We ran DFT-LDA on a Te substitutional on Se (site 2 of 5) in a sheet of Mo₃W₂Se₁₀ (substituted fraction x = 1/20) (remark: doubtful) and found that its ionization energy is 5.53 eV.

When the (100) face of tetragonal ZnAgPO₄ (#82) (12.8 Å slab) is calculated with r2SCAN+rVV10, the ionization energy is 7.17 eV.